Simulation summary

[HSE06 hybrid DFT] In2BNP2 (Cm) (remark: doubtful): computed band gap = 0.43 eV
[DFT-LDA] nitrate of soda (R32): computed band gap = 2.77 eV
[HSE06 hybrid DFT] Ga4As2BiP (I-4), (110) biaxial strain, ε = +1.6%: computed band gap = 0.41 eV
[SCAN] ZnSi3 (P-6m2): computed band gap = 0.00 eV
[HISS] NbNi6Cd (P4/mmm): computed band gap = 0.00 eV
[HSE12] Ag2CuAsS4 (I-4): computed band gap = 2.07 eV
[HSE03] RbLi2ScP2 (P-3m1): computed band gap = 1.44 eV
[r2SCAN-L] PtIn4 (Pm-3m), with the lattice vectors of CoIn4: computed band gap = 0.00 eV